First-principles data

DFT (r2SCAN) run on tetragonal GaAl₅P₆ [P-4m2, no. 115], 1 GPa (remark: without LO-TO splitting) finished: top optical phonon = 496 cm-1
DFT (r2SCAN) run on rhombohedral Nb₂V₃Al [R-3m, no. 166], biaxial ε_∥ = -2.4%, (11-20) plane (remark: without LO-TO splitting) finished: top optical phonon = 486 cm-1
DFT (PBEsol) run on tetragonal Ti₆Si₂C [P4/mmm, no. 123] (remark: without LO-TO splitting) finished: top optical phonon = 721 cm-1
DFT (PBEsol) run on SrLu2S2H4 [I4/mmm] (remark: without LO-TO splitting) finished: top optical phonon = 1099 cm-1